triclinic In₂Ga₄ScAlS₁₂ (P1) by HSEsol -> calculated energy gap 2.1 eV
tetragonal ScYN₂ (P4/mmm) by GGA-PBEsol -> crystallographic density Dx 5.238 g/cm³, average nearest-neighbor distance ⟨dNN⟩ 2.337 Å, lattice parameter along the a axis 3.314 Å, unit cell dimension c 4.673 Å, avg. NN distance at the Y site (6 neighbors) 2.341 Å
orthorhombic ordered Cd₀.₅Zn₀.₅Se₀.₇₅Te₀.₂₅ (Pmm2), sheared by +1.2% between the [001] and [010] axes by GGA-PBE -> softest optical mode frequency at q = 0 (negative if unstable) 38.40 cm⁻¹
trigonal PdAl₂Si₂ (P3̄m1) by LDA -> V/N 17 Å³/atom
matlockite-type calcium hydride bromide, biaxially strained by +2% in the (001) plane by PBE+D3(BJ) -> E_strain 2.659 meV atom⁻¹, ⟨σ∥⟩ (tension positive) 1.062 GPa
orthorhombic ScB₅N₆ (Amm2) by SevenNet-0+D3(BJ) (machine-learned potential) -> V/N 9 Å³/atom
trigonal ordered PtSe₁.₅Te₀.₅ (P3m1), biaxially strained by -0.8% in the (0001) plane by vdW-DF-C09 -> V/N 22 Å³/atom
orthorhombic TaNb₂N₃ (Immm) by GGA-PBEsol -> density of states within about 0.2 eV of the Fermi energy 0.460 states/eV per atom
monoclinic Fe₃Co₄Ni₅ (P2/m), sheared by +4.5% between the [001] and [010] axes by LDA -> net spin moment 1.4 μB/atom
GePbCSn (Pmm2) by GGA-PBEsol -> density of states within about 0.2 eV of the Fermi energy 0.343 states/eV per atom, average vF 6.273 10⁵ m/s
tetragonal ordered Si₀.₅Ge₀.₂₅Sn₀.₂₅ (P4̄m2), biaxially strained by +1% in the (001) plane by MS2 -> E_strain 1.872 meV atom⁻¹, ⟨σ∥⟩ (tension positive) 1.298 GPa
tetragonal ordered Cd₀.₅Zn₀.₅Te (P4̄m2), uniaxial strain ε = +1.6% along [001] by GGA-PBE -> reciprocal of the direction-averaged inverse hole effective mass 0.147 mₑ, E_strain 0.740 meV atom⁻¹, longitudinal stress in uniaxial tension (+) or compression (−) 0.509 GPa